Simulation summary

a free-standing (112) film of 8 cation layers cut from tetragonal (P42/nmc) Hf0.5Zr0.5O2, indexed on a 3.6 × 3.6 × 5.2 Å cell, Hf and Zr in alternate planes, with 1 HF taken up on each face per 37 Å² cell by one-shot HSE06 on r²SCAN+rVV10 orbitals and geometries (remark: this method missed its lab check; it may have no barrier to the lower form; sensitive to the arrangement of H; only metastable; the k-mesh can miss a band edge) → IE from the bulk valence band edge (higher-E_vac face) 9.44 eV, bulk-referenced ionization potential on the side with the lower vacuum level 9.33 eV
substrate-free ZrO2 film 8 cation layers thick, cut parallel to the (110) plane of the monoclinic P21/c crystal, 39 Å² surface cell with 1 O chemisorbed on each side of the slab in a peroxide configuration by r²SCAN+rVV10 (remark: not checked against measurements; the k-mesh can miss a band edge) → mean ionization potential (IP) of the top and bottom surfaces 6.25 eV, Eea averaged over the two sides 2.44 eV, computed Eg (counting any surface states) 3.80 eV
free-standing (0001) film of 9 cation layers cut from layered hexagonal (P63/mmc) AlN, bare slab, Miller indices for a 3.3 × 3.3 × 4.1 Å cell by HSE06 on r²SCAN+rVV10 geometries (remark: not checked against measurements; the k-mesh can miss a band edge) → mean ionization potential (IP) of the top and bottom surfaces 5.77 eV, Eea averaged over the two sides 1.33 eV, computed Eg (counting any surface states) 4.43 eV
free-standing SnO2(101) thin film (rutile, P42/mnm, 6 cation layers), surface substitution 3 O → 2 N, coverage 1 per 27 Å² on each side by r²SCAN+rVV10 (remark: the same calculation in HSE06 missed its lab check; the k-mesh can miss a band edge) → E_vac − E_VBM(bulk) averaged over both surfaces 7.14 eV
a free-standing (010) film of 2 cation layers cut from non-polar orthorhombic (Pbcn) HfO2, indexed on a 4.9 × 5.7 × 5.2 Å cell, bare by r²SCAN+rVV10 (remark: not checked against measurements; the k-mesh can miss a band edge) → mean ionization potential (IP) of the top and bottom surfaces 7.51 eV, Eea averaged over the two sides 2.99 eV, computed Eg (counting any surface states) 4.52 eV
free-standing TiO2(100) thin film (rutile, P42/mnm, 6 cation layers), equilibrium in-plane lattice, per-area values based on the as-cut area, adsorbate-free by one-shot HSE06 on r²SCAN+rVV10 orbitals and geometries (remark: not checked against measurements; the k-mesh can miss a band edge) → mean ionization potential (IP) of the top and bottom surfaces 8.68 eV
10-cation-layer free-standing (110) slab of NaCl-type MgO (Fm-3m), equilibrium in-plane lattice, per-area values based on the as-cut area, adsorbate-free by one-shot HSE06 on r²SCAN+rVV10 orbitals and geometries (remark: this method missed its lab check; the k-mesh can miss a band edge) → E_vac − E_VBM(bulk) averaged over both surfaces 6.57 eV
freestanding (100)-oriented HfO2 thin film 6 cation layers thick, cut from the ferroelectric orthorhombic Pca2_1 phase, polar c axis, 1×2 surface cell (51 Å²), unpassivated, 2 Al_Hf + 1 V_O per cell, Al in the surface cation layer by r²SCAN+rVV10 (remark: not checked against measurements; the doped film is only metastable; the k-mesh can miss a band edge) → dopant-side surface ionization potential 7.99 eV, far-side ionization potential (IP) 7.54 eV, electron affinity (EA) at the face closest to the dopants 3.83 eV, χ (surface far from the dopants) 3.37 eV, computed Eg (counting any surface states) 4.17 eV
a free-standing (10-10) film of 6 cation layers cut from wurtzite (P63mc) GaN, 2×1 cell, with 3 HF taken up on each face per 33 Å² cell by r²SCAN+rVV10 (remark: not checked against measurements; some molecules are loosely bound and turn easily; sensitive to the arrangement of H; the k-mesh can miss a band edge) → mean ionization potential (IP) of the top and bottom surfaces 8.22 eV, Eea averaged over the two sides 5.58 eV, computed Eg (counting any surface states) 2.64 eV
unsupported orthorhombic GeO2(110) film (α-PbO2 type, Pbcn, 3 cation layers), bare slab, Miller indices for a 4.3 × 5.3 × 4.8 Å cell by r²SCAN+rVV10 (remark: the same calculation in HSE06 missed its lab check; the k-mesh can miss a band edge) → E_vac − E_VBM(bulk) averaged over both surfaces 8.27 eV